First-principles data

At the r2SCAN level, tetragonal CaY3Ag4 (space group No. 123) shows a reflectivity (450 nm) of 38 %, a reflectivity (550 nm) of 38 %, a reflectivity (633 nm) of 56 % and a reflectivity (650 nm) of 60 %.

According to r2SCAN, VAgAl (space group P4/nmm) has a reflectivity (450 nm) of 52 %, a reflectivity (550 nm) of 51 %, a reflectivity (633 nm) of 53 % and a reflectivity (650 nm) of 52 %.

According to r2SCAN, monoclinic Pd7Cu2Zn2 (space group No. 12) has a reflectivity (450 nm) of 56 %, a reflectivity (550 nm) of 60 %, a reflectivity (633 nm) of 61 % and a reflectivity (650 nm) of 61 %.

According to r2SCAN, hexagonal La3RuAl3Sn2 (space group No. 189) has a reflectivity (450 nm) of 51 %, a reflectivity (550 nm) of 51 %, a reflectivity (633 nm) of 49 % and a reflectivity (650 nm) of 48 %.

According to r2SCAN, tetragonal Au2ZrSn (space group No. 139) has a reflectivity (450 nm) of 58 %, a reflectivity (550 nm) of 62 %, a reflectivity (633 nm) of 60 % and a reflectivity (650 nm) of 59 %.

According to r2SCAN, hexagonal BaSr2In6 (space group No. 191) has a reflectivity (450 nm) of 49 %, a reflectivity (550 nm) of 40 %, a reflectivity (633 nm) of 50 % and a reflectivity (650 nm) of 51 %.

According to r2SCAN, Hf2CuSi2 (space group C2/m) has a reflectivity (450 nm) of 46 %, a reflectivity (550 nm) of 49 %, a reflectivity (633 nm) of 49 % and a reflectivity (650 nm) of 50 %.

At the r2SCAN level, cubic NiAlAs (space group No. 216) shows a reflectivity (450 nm) of 51 %, a reflectivity (550 nm) of 46 %, a reflectivity (633 nm) of 44 % and a reflectivity (650 nm) of 44 %.

According to r2SCAN, tetragonal Ti2CrRu (space group No. 123) has a reflectivity (450 nm) of 55 %, a reflectivity (550 nm) of 54 %, a reflectivity (633 nm) of 56 % and a reflectivity (650 nm) of 56 %.

At the r2SCAN+rVV10 level, vacancy-ordered double perovskite Rb2PdI6 shows a reflectivity (450 nm) of 16 %, a reflectivity (550 nm) of 6 %, a reflectivity (633 nm) of 30 % and a reflectivity (650 nm) of 35 %.

According to r2SCAN, Ni2CuSn (space group Fm-3m) has a reflectivity (450 nm) of 33 %, a reflectivity (550 nm) of 44 %, a reflectivity (633 nm) of 48 % and a reflectivity (650 nm) of 49 %.

At the r2SCAN level, Ta2C (space group Pbcn) shows a reflectivity (450 nm) of 47 %, a reflectivity (550 nm) of 49 %, a reflectivity (633 nm) of 51 % and a reflectivity (650 nm) of 51 %.

At the r2SCAN level, Ir4InB4 (space group P42/n) shows a reflectivity (450 nm) of 45 %, a reflectivity (550 nm) of 46 %, a reflectivity (633 nm) of 47 % and a reflectivity (650 nm) of 48 %.

At the r2SCAN level, monoclinic Ag2Au3Ga (space group No. 15) shows a reflectivity (450 nm) of 57 %, a reflectivity (550 nm) of 81 %, a reflectivity (633 nm) of 85 % and a reflectivity (650 nm) of 85 %.

At the r2SCAN level, rhombohedral Y4Ag2GaAl (space group No. 166) shows a reflectivity (450 nm) of 48 %, a reflectivity (550 nm) of 46 %, a reflectivity (633 nm) of 52 % and a reflectivity (650 nm) of 53 %.

According to r2SCAN, orthorhombic Sc2ZnIn2 (space group No. 38) has a reflectivity (450 nm) of 48 %, a reflectivity (550 nm) of 48 %, a reflectivity (633 nm) of 49 % and a reflectivity (650 nm) of 49 %.

At the r2SCAN level, NbCuGa (space group I4/mmm) shows a reflectivity (450 nm) of 49 %, a reflectivity (550 nm) of 49 %, a reflectivity (633 nm) of 51 % and a reflectivity (650 nm) of 51 %.

At the r2SCAN level, tetragonal Au5GeSb4 (space group No. 139) shows a reflectivity (450 nm) of 81 %, a reflectivity (550 nm) of 78 %, a reflectivity (633 nm) of 80 % and a reflectivity (650 nm) of 80 %.

According to r2SCAN, tetragonal La2IrAu3Ge4 (space group No. 99) has a reflectivity (450 nm) of 45 %, a reflectivity (550 nm) of 48 %, a reflectivity (633 nm) of 47 % and a reflectivity (650 nm) of 49 %.

At the r2SCAN level, rhombohedral Zr6RhZn (space group No. 148) shows a reflectivity (450 nm) of 57 %, a reflectivity (550 nm) of 64 %, a reflectivity (633 nm) of 67 % and a reflectivity (650 nm) of 67 %.

According to r2SCAN, trigonal Pd2Ga3 (space group No. 164) has a reflectivity (450 nm) of 55 %, a reflectivity (550 nm) of 57 %, a reflectivity (633 nm) of 55 % and a reflectivity (650 nm) of 54 %.

At the r2SCAN level, rutile PtO2 shows a reflectivity (450 nm) of 29 %, a reflectivity (550 nm) of 30 %, a reflectivity (633 nm) of 27 % and a reflectivity (650 nm) of 26 %.

According to r2SCAN, orthorhombic SrZn2Al (space group No. 63) has a reflectivity (450 nm) of 59 %, a reflectivity (550 nm) of 53 %, a reflectivity (633 nm) of 53 % and a reflectivity (650 nm) of 54 %.

At the r2SCAN level, Y2Pt4Ga3Ge (space group P-4m2) shows a reflectivity (450 nm) of 43 %, a reflectivity (550 nm) of 57 %, a reflectivity (633 nm) of 59 % and a reflectivity (650 nm) of 59 %.

According to r2SCAN, orthorhombic BaMg4Si2 (space group No. 65) has a reflectivity (450 nm) of 61 %, a reflectivity (550 nm) of 58 %, a reflectivity (633 nm) of 57 % and a reflectivity (650 nm) of 55 %.

According to r2SCAN, tetragonal La2Sc4Sn3O2 (space group No. 139) has a reflectivity (450 nm) of 37 %, a reflectivity (550 nm) of 41 %, a reflectivity (633 nm) of 43 % and a reflectivity (650 nm) of 43 %.

At the r2SCAN level, tetragonal TiNbMn (space group No. 107) shows a reflectivity (450 nm) of 63 %, a reflectivity (550 nm) of 64 %, a reflectivity (633 nm) of 61 % and a reflectivity (650 nm) of 60 %.

At the r2SCAN level, Ta3W2Mo3 (space group Pmmm) shows a reflectivity (450 nm) of 54 %, a reflectivity (550 nm) of 52 %, a reflectivity (633 nm) of 58 % and a reflectivity (650 nm) of 59 %.

At the r2SCAN level, orthorhombic TiIrPd (space group No. 63) shows a reflectivity (450 nm) of 63 %, a reflectivity (550 nm) of 59 %, a reflectivity (633 nm) of 57 % and a reflectivity (650 nm) of 57 %.

According to r2SCAN+rVV10, tetragonal CaLaSe2 (space group No. 141) has a reflectivity (450 nm) of 10 %, a reflectivity (550 nm) of 12 %, a reflectivity (633 nm) of 17 % and a reflectivity (650 nm) of 15 %.

According to r2SCAN, tetragonal SrZn3In (space group No. 107) has a reflectivity (450 nm) of 51 %, a reflectivity (550 nm) of 68 %, a reflectivity (633 nm) of 65 % and a reflectivity (650 nm) of 64 %.

According to r2SCAN, Ti3CrCo2 (space group Cmmm) has a reflectivity (450 nm) of 54 %, a reflectivity (550 nm) of 52 %, a reflectivity (633 nm) of 53 % and a reflectivity (650 nm) of 53 %.